Computed values

With LAK on r2SCAN geometries, we obtain for an O atom (bonded to 2 In and 1 Zn at 1.93 to 2.07 Å) in amorphous In-Ga-Zn oxide (In:Ga:Zn = 4:2:3) (defect-free, quenched sample 5) (remark: such values missed their lab check; a learned potential made the glass; the sign means little, as η is near 1) a ¹⁷O quadrupolar coupling constant C_Q of 3.25 MHz.